compound & symmetry & system & theory & remark & work function [eV] \\
\hline
tetragonal PtZn$_3$(100) slab & I4/mmm & 3.7 Å thick film & HSE06 & doubtful & 3.38 \\
Ta$_2$NbRu$_2$Cu & - & (110)-oriented film, with a thickness of about 8 Å & HSE06 & - & 4.49 \\
L21 ScPd$_2$In(110) slab & - & 9.2 Å thick film & rVV10 & - & 4.26 \\
NbCo2Ni & R-3m & (0001) surface, 6.2 Å film & PBEsol & - & 4.93 \\
tetragonal TiVZn$_4$(110) slab & P4/mmm & 5.8 Å thick film & WC & - & 3.53 \\
monoclinic AuSn$_2$(001) slab & C2/c & 10.7 Å thick film & LDA & - & 4.59 \\
tetragonal Y$_4$RuCu$_3$(110) slab & P4/mmm & 12.0 Å thick film & LDA & - & 2.93 \\
SbSe2 & - & sheet & r²SCAN & - & 5.39 \\
ZrNb4Mn5 & P4/mmm & (101) surface, 11.9 Å film & r²SCAN & - & 3.85 \\
thorium mononitride & - & (001)-oriented film, roughly 13 Å in thickness, outermost Th sites occupied by Ti & HSE06 & - & 3.36 \\
monoclinic TiMo$_8$(100) slab & C2/m & 6.0 Å thick film & HSE06 & - & 3.98 \\
hexagonal Ti$_3$In$_3$Al$_2$(10$\bar{1}$0) slab & P$\bar{6}$2m & 12.8 Å thick film & PBEsol & - & 3.94 \\
AgSeO3 & - & neutral vacant selenium site in a sheet, 20-atom simulation cell & r²SCAN & doubtful & 6.47 \\
monoclinic BaAuO$_2$(110) slab & C2/m & 8.8 Å thick film & r2SCAN+D3(BJ)-ATM & - & 5.12 \\
Fe$_7$Ni$_2$ & - & (0001)-oriented film, approx. thickness: 7 Å, orientation: {111} (parent cubic basis), substitution: Mn for outermost Fe & LDA & - & 4.00 \\
monoclinic Nb$_2$MoTe$_6$ & C2/m & atomically thin sheet, 1-layer slab & GAM & - & 4.59 \\
monoclinic IrTe$_5$(010) slab & C2/m & 4.1 Å thick film & HSE06 & - & 4.46 \\
tetragonal Zr$_2$RuZn(110) slab & P4/mmm & 11.5 Å thick film & HISS & - & 4.26 \\
trigonal YGaGe(11$\bar{2}$0) slab & P3m1 & 4.1 Å thick film & PBEsol & - & 4.28 \\
Ti2Ni & - & (101) film, about 14 Å thick ({310} on the underlying cubic axes), with Zr for the outermost Ti & vdW-DF3-opt2 & - & 3.41 \\
tetragonal CoTi$_2$Si$_2$(100) slab & P4/mbm & 11.8 Å thick film & MVS & - & 4.12 \\
InAlBP3 & Imm2 & (010) surface, 9.2 Å film & LDA & - & 5.03 \\
tetragonal Mg$_2$Hf$_2$Ti(110) slab & I4/mmm & 4.2 Å thick film & r²SCAN & - & 3.57 \\
tetragonal TiPd$_3$Zn$_2$(110) slab & P4/mmm & 8.1 Å thick film & HSE03 & - & 4.20 \\